| Crystal | Symmetry | Functional | Result |
|---|---|---|---|
| orthorhombic CsCu3Sc2S5 | Cmcm | DFT-r2SCAN | Cu–S nearest-neighbor distance 2.24 Å; Sc–S nearest-neighbor distance 2.57 Å; Cs–S nearest-neighbor distance 3.32 Å |
| monoclinic Sr6Bi3Sb | P2_1/c | r2SCAN+rVV10 | Sr–Sb nearest-neighbor distance 3.19 Å; Sr–Bi nearest-neighbor distance 3.24 Å |
| tetragonal LaMg9Pt2 | I4_1/amd | DFT-r2SCAN | Mg–Pt nearest-neighbor distance 2.77 Å; shortest Mg–Mg distance 2.85 Å; La–Mg nearest-neighbor distance 3.62 Å |
| tetragonal GdOsRhSi2 | I-4m2 | DFT-r2SCAN | Os–Si nearest-neighbor distance 2.38 Å; Rh–Si nearest-neighbor distance 2.38 Å; Gd–Si nearest-neighbor distance 3.18 Å |
| hexagonal Sr4Ag9In13 | P-6m2 | DFT-r2SCAN | Ag–In nearest-neighbor distance 2.69 Å; Sr–Ag nearest-neighbor distance 3.46 Å |
| orthorhombic K4TlF5 | Immm | DFT-r2SCAN | K–F nearest-neighbor distance 2.64 Å; Tl–F nearest-neighbor distance 2.69 Å |
| orthorhombic SrPdSn2 | Cmcm | DFT-r2SCAN | Pd–Sn nearest-neighbor distance 2.64 Å; Sr–Sn nearest-neighbor distance 3.52 Å |
| monoclinic Ba3Cu2RuO9 | C2/m | r2SCAN+U | Ru–O nearest-neighbor distance 1.87 Å; Cu–O nearest-neighbor distance 1.92 Å; Ba–O nearest-neighbor distance 2.73 Å |
| hexagonal La2Co12As7 | P-6 | DFT-r2SCAN | Co–As nearest-neighbor distance 2.23 Å; La–As nearest-neighbor distance 3.03 Å |
| BaYMg6 | P-6m2 | DFT-r2SCAN | shortest Mg–Mg distance 3.18 Å; Y–Mg nearest-neighbor distance 3.36 Å; Ba–Mg nearest-neighbor distance 3.46 Å |
| monoclinic Ca2MnPtO6 | C2/m | r2SCAN+U | Mn–O nearest-neighbor distance 1.91 Å; Pt–O nearest-neighbor distance 2.01 Å; Ca–O nearest-neighbor distance 2.27 Å |
| cubic La3Fe4Si4 | I-43m | DFT-r2SCAN | Fe–Si nearest-neighbor distance 2.37 Å; La–Si nearest-neighbor distance 3.06 Å |